BaAl₂Te₄ (101) surface (P4/nbm), 10.5-Å-thick slab
functional: DFT-HSE06
surface energy: 0.44 J m⁻²

nickel (111) surface (Fm3̄m), 10.0-Å-thick slab
functional: DFT-PBEsol
surface energy: 2.27 J m⁻²
experiment: Ni (Fm-3m): mean surface energy 2.28 J/m² (solid-vapor surface)

Mn₂Pd₃ (001) surface (I4/mmm), 15.5-Å-thick slab
functional: r2SCAN+rVV10
remark: not the ground state
surface energy: 1.76 J m⁻²

CaCuSb (112̄0) surface (P6₃/mmc), 8.8-Å-thick slab
functional: DFT-r2SCAN
surface energy: 0.92 J m⁻²

Zr₄NbPd₃ (110) surface (P4/mmm), 9.6-Å-thick slab
functional: DFT-r2SCAN
surface energy: 1.65 J m⁻²

CaLaPTe (112̄0) surface (R3m), 10.8-Å-thick slab
functional: HSE12
remark: doubtful: it includes the strain energy of another functional's geometry
surface energy: 0.94 J m⁻²

Zn2ZrF8 (C2/m), (001) surface, 12.8 Å film
functional: DFT-HSE06
surface energy: 0.08 J m⁻²

CaNiPN (P4/nmm), (100) surface, 5.4 Å film
functional: DFT-r2SCAN
surface energy: 1.40 J m⁻²